ScO (Fm-3m) by r²SCAN+rVV10 -> formation energy per atom -3.2 eV/atom
Au<sub>4</sub>Ga (P2<sub>1</sub>/m) by DFT (r2SCAN) -> formation energy per atom 0.0 eV/atom
Au<sub>2</sub>SnTeS<sub>2</sub> (Imm2) by r²SCAN+rVV10 -> formation energy per atom -0.1 eV/atom
PbTm2Se4 (I-42d) by r²SCAN+rVV10 -> formation energy per atom -1.6 eV/atom
wurtzite ZnS by DFT (r2SCAN) -> formation energy per atom -1.0 eV/atom; vs observed: ZnS (zincblende, F-43m): formation enthalpy -206 kJ/mol (298.15 K)
MnZr<sub>8</sub>Ge<sub>7</sub>O<sub>32</sub> (C2) by hybrid DFT (HSE06) -> formation energy per atom -2.6 eV/atom
Sr<sub>3</sub>RhZn<sub>3</sub> (C2/m) by DFT (r2SCAN) -> formation energy per atom -0.3 eV/atom
Zr<sub>6</sub>ON (R-3) by DFT (r2SCAN) -> formation energy per atom -1.3 eV/atom